r²SCAN+rVV10 shifted to the HSE06 gap predicts that Ba2MnAs2 (Ibam) has a static refractive index n(0) of 3.01, a high-frequency relative permittivity of 9.05, a 589 nm refractive index of 3.56, a long-wavelength Δn of 0.240, a birefringence Δn at 589 nm of 0.731 and an energy at which direct absorption first reaches 1 per micrometre of 1.42 eV.